crystal  symmetry  case  theory  remark  result
LuScTaNbO8  P2, monoclinic  -  AM05  doubtful: it includes the strain energy of another functional's geometry  formation energy -3.15 eV/atom
wurtzite AlN  P63mc, hexagonal  (10-10) surface plane, 5.4 Å film  GGA-PBEsol  doubtful: it includes the strain energy of another functional's geometry  surface energy 2.13 J/m2